compound; symmetry; theory; remark; mixing enthalpy with respect to P63mc HgSe and P63mc HgS [meV per atom]
Hg4Se3S; Cm; DFT (LDA); doubtful: it includes the strain energy of another functional's geometry; 4.329